NaLi2AuI4 (space group I-42m), on the lattice of NaLi2AgI4 by PBEsol (remark: without LO-TO splitting) -> top zone-centre optical mode 282 cm⁻¹
monoclinic ordered Cs0.5Rb0.5HS (space group Pm, No. 6), -0.75% equibiaxial strain in (100) by PBEsol (remark: doubtful: the differences between the cells may be largely numerical noise or rounding; without LO-TO splitting) -> top zone-centre optical mode 2566 cm⁻¹
TaRu2 (space group P-6m2) by PBEsol (remark: without LO-TO splitting) -> top zone-centre optical mode 264 cm⁻¹
rhombohedral ordered In0.2Al0.8P (space group R3m, No. 160), -0.5% equibiaxial strain in (0001) by PBEsol (remark: without LO-TO splitting) -> top zone-centre optical mode 468 cm⁻¹
monoclinic PbCdBr2I2 (space group C2/m, No. 12) by rVV10 (remark: without LO-TO splitting) -> top zone-centre optical mode 129 cm⁻¹
Ta3W2Mo (space group P2/m) by r2SCAN (remark: without LO-TO splitting) -> top zone-centre optical mode 225 cm⁻¹
orthorhombic Ag2GeTe2S (space group Cmc21, No. 36), pressure: 2 GPa by GAM (remark: without LO-TO splitting) -> top zone-centre optical mode 309 cm⁻¹
monoclinic ordered Cu2HgSi0.5Ge0.5S4 (space group Pm, No. 6), +1% strain along [100], no Poisson relaxation by CHGNet 0.3.0 (machine-learned potential) (remark: without LO-TO splitting) -> top zone-centre optical mode 347 cm⁻¹
rhombohedral In4Al3NP6 (space group R3m, No. 160) by PBEsol (remark: without LO-TO splitting) -> top zone-centre optical mode 513 cm⁻¹
rhombohedral ordered SnS0.25Se0.75 (space group R-3m, No. 166), in the unit cell of Pb4SSe3 by PBEsol (remark: without LO-TO splitting) -> top zone-centre optical mode 181 cm⁻¹
MoP2 (space group Cmc21), -0.5% uniaxial strain along [100] by PET-OMat-S (machine-learned potential) (remark: without LO-TO splitting) -> top zone-centre optical mode 499 cm⁻¹
triclinic ordered HfS2Br1.5Cl0.5 (space group P1, No. 1) by SevenNet-0+D3(BJ) (machine-learned potential) (remark: without LO-TO splitting) -> top zone-centre optical mode 526 cm⁻¹